Simulation summary

Formula, System, Method, Isotropic part of the ¹⁷O hyperfine tensor [MHz], Uniaxial hyperfine constant b of the oxygen-17 nucleus (A∥ = a + 2b) [MHz], ¹⁷O CQ [MHz], Spin density integrated over the atom's Voronoi cell [electrons]
m-HfO2, "Ta_Hf–Zr_Hf complex, charge -1, spin 1, about C1 symmetry, nucleus: O with 3 Hf at 2.12 to 2.24 Å and 1 Ta at 2.20 Å, 2.2 Å from the atom with the most spin", DD-PBE0 on HSE06 geometries, 0.93, -2.66, -1.00, 0.071